DFT results

## CuCo4NiGa2 (R-3m)
DFT (r2SCAN) results
enthalpy of formation: -0.02 eV/atom

## RhPdIn2 (P4/mmm), started as P4/mmm (form 2)
hybrid DFT (HSE06) results
single-crystal elastic constant C13: 137.9 GPa
single-crystal elastic constant C33: 165.5 GPa
single-crystal elastic constant C44: 70.75 GPa
ΔE relative to P4/mmm (form 1): -10.61 meV/atom
ν (Hill average): 0.369
longitudinal sound velocity v_l (polycrystalline): 4.369 km s⁻¹

## tetragonal Sn3Sr4O10 (I4/mmm, no. 139), +2.4% (100) biaxial strain, out-of-plane dimension fixed
hybrid DFT (HSE06) results
theoretical lowest direct bandgap: 3.435 eV

## monoclinic FeZrScGe2 (C2/m, no. 12)
DFT (PBEsol) results
lowest q = 0 optical phonon frequency ν_opt (minus sign if imaginary): 96.79 cm-1

## monoclinic C8H8Br4 (P21/c, no. 14), under an applied pressure of 0.5 GPa
HSE06+D3(BJ) results
theoretical VBM–CBM gap: 4.49 eV

## RuRh4Ni (Amm2)
DFT (PBEsol) results
density of states within about 0.2 eV of the Fermi energy: 1.532 states/eV per atom
spin polarization near the Fermi level: -2.26 %
largest on-site spin moment: 0.194 μ_B

## monoclinic Fe2Se3O12 (P21/c, no. 14)
DFT (r2SCAN) results
remark: not the ground state
largest on-site spin moment: 4.081 μ_B

## monoclinic InV2O6 (C2/m, no. 12), +2.25% (001) biaxial strain, out-of-plane dimension fixed
DFT (r2SCAN) results
average nearest-neighbor distance ⟨d_NN⟩: 1.830 Å
d_min(In–first shell): 2.184 Å
longest In bond length in the first coordination shell: 2.249 Å

## rhombohedral CuYO3 (R-3c, no. 167)
OFR2 results
theoretical VBM–CBM gap: 0.00 eV

## triclinic C30H36Br2N2O4 (P-1, no. 2)
HSE06+D3 results
remark: doubtful
hole effective mass m_h* harmonically averaged over directions: 2.950 m0

## orthorhombic AgPt2 (Cmmm, no. 65)
EAM (force field) results
average volume per atom: 15.1 Å³/atom

## cubic Si3Sb4 (P-43m, no. 215)
DFT (r2SCAN) results
density of states within about 0.2 eV of the Fermi energy: 0.098 states/eV per atom
G_H: 27.09 GPa
isotropic Young's modulus in the Voigt–Reuss–Hill (VRH) scheme: 68.24 GPa
single-crystal elastic constant C11: 76.94 GPa
single-crystal elastic constant C12: 32.41 GPa
single-crystal elastic constant C44: 30.89 GPa

## hexagonal Ir6FeTi (P-6m2, no. 187)
OFR2 results
remark: not the ground state
net magnetic moment μ: 0.30 μB/atom

## rhombohedral NiTi3S6 (R-3, no. 148)
PBEsol+DMFT results
largest screened d-shell local moment in the paramagnetic phase: 0.310 μ_B
maximum instantaneous local moment of a d shell: 1.502 μ_B
m*/m_band: 1.455

## monoclinic Cd5SnS2Se4 (C2/m, no. 12)
DFT (LDA) results
density of states within about 0.4 eV of the Fermi energy: 0.095 states/eV per atom

## H5AsCl2 (Imm2)
r2SCAN+D3(BJ) results
conduction-band effective mass: 0.46 m0

## trigonal MoHfSnS6 (P3m1, no. 156), under an applied pressure of 4 GPa
rev-vdW-DF2 results
average volume per atom: 19.4 Å³/atom

## trigonal Sn3S2Te4 (P3m1, no. 156), ε_[11-20] = +4.5%, uniaxial
mBEEF results
density of states within about 0.2 eV of the Fermi energy: 0.427 states/eV per atom

## tetragonal Pd2FeMn (I4/mmm, no. 139), lattice parameters set to TiFePd2 values
PBEsol+DMFT results
largest screened d-shell local moment in the paramagnetic phase: 3.913 μ_B
maximum instantaneous local moment of a d shell: 4.008 μ_B

## WV2Ge2Si4 (C2/m)
PET-MAD-S 1.6 (machine-learned potential) results
lowest q = 0 optical phonon frequency ν_opt (minus sign if imaginary): 153.1 cm-1

## B4NAsSb2 (P3m1)
hybrid DFT (HSE06) results
remark: doubtful: it includes the strain energy of another functional's geometry
enthalpy of formation: 0.57 eV/atom

## hexagonal Zn4Co2Y3 (P-6, no. 174)
PET-OMat-S (machine-learned potential) results
G_H: 30.26 GPa
isotropic Young's modulus in the Voigt–Reuss–Hill (VRH) scheme: 80.09 GPa
single-crystal elastic constant C11: 109.8 GPa
single-crystal elastic constant C12: 55.39 GPa
single-crystal elastic constant C13: 62.34 GPa
single-crystal elastic constant C33: 100.2 GPa

## triclinic ordered ZrMo1.5W0.5O8 (P1, no. 1), biaxially strained by -1% in the (001) plane
DFT (PBEsol) results
average volume per atom: 12.7 Å³/atom

## rhombohedral Pb3MgS3Se (R3m, no. 160)
DFT (r2SCAN) results
conduction-band effective mass: 0.28 m0